Computed values

When fluorite-type PtAl<sub>2</sub> (uniaxial [111] strain of -1.2%) is calculated with MEAM (force field) (remark: without LO-TO splitting), the highest optical phonon frequency at Γ is 412 cm-1. When Zr<sub>2</sub>N in I4<sub>1</sub>/amd (+4.5% equibiaxial strain in (001), other strain components zero) is calculated with HSE06 hybrid DFT, the density of states N(E) averaged over approximately E<sub>F</sub> ± 0.2 eV is 0.362 states/eV per atom, the strain energy is 81.18 meV per atom and the average in-plane stress (σ<sub>xx</sub> + σ<sub>yy</sub>)/2 (tensile > 0) is 15.77 GPa. We ran MACE-MPA-0 (machine-learned potential) on Ti<sub>6</sub>In<sub>2</sub>ON in Fm-3m and found that its volume is 15 Å³/atom. When MgWSe<sub>4</sub> in C2/c is calculated with r2SCAN+rVV10, the ρ is 5.835 g/cm³, the mean NN distance is 2.445 Å, the cell parameter a is 7.422 Å, the b is 15.72 Å, the c-axis lattice parameter is 6.227 Å and the β (conventional cell) is 124.8 deg. When Sc<sub>3</sub>Tl<sub>2</sub>InTe<sub>6</sub> in C2/m is calculated with PET-OMat-S (machine-learned potential), the volume is 32 Å³/atom. We ran r2SCAN meta-GGA on CaZrSb in P4/nmm (remark: doubtful) and found that its ħω_p,c is 0.531 eV and its c-axis resistivity scaling figure of merit (ρ<sub>0λ</sub>) is 903.3 10⁻¹⁶ Ω m². When In<sub>3</sub>GaAs<sub>3</sub>P in Pmm2 is calculated with r2SCAN meta-GGA, the maximum zone-centre phonon frequency ω<sub>max</sub> of the modelled cell is 319.9 cm-1 and the excess enthalpy over a mechanical mixture of Pmm2 In<sub>3</sub>GaP<sub>4</sub> and Pmm2 In<sub>3</sub>GaAs<sub>4</sub> is 7.435 meV per atom. We ran rev-vdW-DF2 on ordered In<sub>0.5</sub>Ga<sub>0.5</sub>S in Cm and found that its formation energy from the elements is -0.6 eV/atom. We ran SCAN on SrCu2Ge in R-3m (on the lattice of SrCu2Sn) and found that its density of states N(E) averaged over approximately E<sub>F</sub> ± 0.2 eV is 0.257 states/eV per atom and its avg. Fermi velocity v<sub>F</sub> is 6.901 10⁵ m/s. We ran PET-OMAD-S (machine-learned potential) on MoSiSb in I4mm and found that its formation energy from the elements is 0.0 eV/atom. We ran DFT (PBEsol) on Ac4N2TeSeI2 in Cm and found that its volume is 32 Å³/atom. We ran rMGGAC on ordered Si<sub>0.125</sub>Ge<sub>0.875</sub> in P-4m2 (uniaxial [110] strain of -2%) (remark: doubtful: the run may have ended in a false, metastable or unconverged electronic or spin state) and found that its theoretical electronic band gap is 0.8 eV. When RbGeH<sub>2</sub> in C2 is calculated with HSE06 hybrid DFT, the bulk modulus B<sub>0</sub> is 9 GPa. We ran r2SCAN meta-GGA on Al<sub>3</sub>BAs<sub>4</sub> in R3m and found that its volume is 21 Å³/atom. We ran MN15-L on Li<sub>3</sub>Cl<sub>2</sub>At in Imm2 (+2.4% equibiaxial strain in (001), other strain components zero) and found that its theoretical electronic band gap is 3.1 eV. We ran r2SCAN meta-GGA on hcp In and found that its basal-plane ρλ is 8.014 10⁻¹⁶ Ω m² and its c-axis resistivity scaling figure of merit (ρ<sub>0λ</sub>) is 6.396 10⁻¹⁶ Ω m².